Simulation summary

Crystal  Case  Method  Remark  Initial-state shift in the 1s binding energy of one carbon atom caused by the defect centered 2.8 Å away [eV]  Initial-state shift in the 1s binding energy of one oxygen atom caused by the defect centered 2.8 Å away [eV]  Initial-state shift in the 1s binding energy of one oxygen atom caused by the defect centered 2.9 Å away [eV]  Average initial-state O 1s BE shift due to the defect for 2 atoms 3.1 Å from its center [eV]  Average initial-state Si 2p BE shift due to the defect for 2 atoms 3.2 Å from its center [eV]  Average initial-state Si 2p BE shift due to the defect for 2 atoms 3.3 Å from its center [eV]
SiO2 on polar 4H-SiC surfaces  interstitial H (charge 0; spin moment 1 μB; 0.6 Å into the amorphous SiO2 from the interface at the Si face (0001) of 4H-SiC; nearest its centre are H at 0.0 Å, Si at 1.5 Å and C at 2.6 Å) in a stack  PBEsol on HSE06 geometries  atoms' shifts narrowly missed their lab check; one small model of the interface  -0.24  0.00  -0.04  -0.01  -0.02  0.03